CGe3Si3Sn in Cm, no. 8
functional: HISS
energy of mixing from SnSi6C and SnGe6C in the Cm structure: 29.87 meV/atom